Simulation summary

Compound  Space group  Case  Theory  Remark  Largest lasting moment of a d shell in the paramagnet [μB]  Largest instantaneous moment of a d shell [μB]
Co2HfSc  P4/mmm, tetragonal  neutral Hf monovacancy (V_Hf), 32-atom supercell  PBEsol+DMFT  -  0.380  1.464
BaMn2O5Sr  P4/mmm, tetragonal  -  PBEsol+DMFT  not the ground state  3.847  3.943